Within PBEsol+D3(BJ), a (112̄0)-oriented surface of CdZn₄SeTe₄ (space group R3m, No. 160) (8.6 Å film) (remark: doubtful: it includes the strain energy of another functional's geometry) is found to have a γ_surf of 0.50 J/m^2. Within DFT-PBEsol, Ta₃Ti₃In₂ (space group I4mm, No. 107) is found to have a polycrystalline longitudinal elastic wave velocity vl of 4.398 km/s, a transverse sound velocity vt of the polycrystalline aggregate of 2.200 km/s and a Debye temperature ΘD from the average sound velocity of 280.8 K.